DFT results

PET-MAD-S 1.6 (machine-learned potential) predicts that Ru3Rh [P-6m2] (-0.5% biaxial strain in the (0001) plane) (remark: without LO-TO splitting) has a top zone-centre optical mode of 239 cm-1.